Simulation summary

Within r2SCAN, Ga3 Ir1 La1 (I4mm) is found to have a bulk resistivity at room temperature of 34 μΩ·cm.

Si7Ge9 (P3m1) (+2.4% uniaxial strain along [0001], other dimensions held) was studied in PET-OMat-S (machine-learned potential), where its lowest zone-center optical phonon frequency (negative if imaginary) equals 38.13 1/cm.

Within EAM (force field), Co4 Cu5 (I4/mmm) is found to have a second-order elastic constant C44 of 93.17 GPa, a ν_VRH of 0.303, a longitudinal wave speed cL in a polycrystal of 4.909 km s⁻¹, a speed of sound (shear waves, polycrystal) of 2.608 km s⁻¹ and a Debye temperature ΘD from the average sound velocity of 384.7 K.

BaPtGa (P63/mmc) (on the lattice of SrPtGa) was studied in r2SCAN, where its ab-plane electron-phonon resistivity at 300 K equals 24.49 μΩ·cm, its ρc (phonon-limited, 300 K) equals 42.22 μΩ·cm, its electron-phonon coupling strength λ equals 0.534 and its electron MFP at 300 K equals 5.553 nm.

F6 Ga2 K1 Rb1 (P1) was studied in r2SCAN, where its Γ-point frequency of the computational cell's topmost phonon branch equals 590.6 1/cm and its energy relative to the composition-weighted average of RbGaF3 and KGaF3 in their P-1 forms equals 2.274 meV atom⁻¹.

Co1 Cu3 (R-3m) was studied in r2SCAN, where its ρ equals 9.143 g/cm³, its mean nearest-neighbour (NN) spacing equals 2.503 Å, its cell parameter a equals 2.503 Å, its lattice constant c equals 25.06 Å and its average Cu-site bond length (12 nearest neighbors) equals 2.521 Å.

B1 Ba2 O6 Ru1 (Fm-3m) was studied in PBEsol (remark: not the ground state; doubtful), where its E_f equals -1.7 eV atom⁻¹.

Au3 Ba2 O6 Sr1 (C2/m) was studied in mBEEF, where its E_f equals -1.6 eV atom⁻¹.

Within HSE06, MoSi2-type Au2Al ((110) in-plane biaxial strain of +2%) (remark: without LO-TO splitting) is found to have a highest optical phonon frequency at Γ of 232 1/cm.

Within PBEsol, Al3 As3 Ga2 Sb2 (Imm2) is found to have a lowest zone-center optical phonon frequency (negative if imaginary) of 48.62 1/cm.

Within r2SCAN, Ga4 N3 Sb1 (P3m1) (lattice fixed to that of Ga4N3As) is found to have an average DOS within approximately ±0.2 eV of the Fermi level of 0.285 states/eV per atom.

B3 N1 P2 (Imm2) (ε_[001] = +1.2%, uniaxial) was studied in PBEsol, where its cell volume per atom equals 10 Å³ per atom.

Within AM05, Mn3AuN (P-4m2) is found to have a calculated band gap of 0.0 eV.

Within PBEsol, Pb3Sc4O9 (R-3) (on the lattice of Ba3Sc4O9) is found to have a lowest zone-center optical phonon frequency (negative if imaginary) of -127.5 1/cm.

Al1 N2 Sc1 (R-3m) (at 12 GPa) was studied in DD-r2SCANH, where its calculated Eg^dir equals 3.915 eV.

Within r2SCAN, La4P3Se (I4/mmm) is found to have a bulk resistivity at room temperature of 24 μΩ·cm.